- amorphous SiO2 surface model (OH coverage = 4.1 nm⁻²), band of the bend of OH bonded to Si (mixed with the motion of the slab's own bonds; the 3rd highest in wavenumber of 3 such; one mode per cell) at the reacting site before the step O-H* + Si(nPr)(OMe)3 → O-Si(OMe)3* + C3H8, cell area 1.5 nm²: rev-vdW-DF2 (remark: such values missed their lab check in r2SCAN+rVV10; one small patch, and a learned potential made the glass; less sure, as it couples to atoms that were held) harmonic frequency 818 cm^-1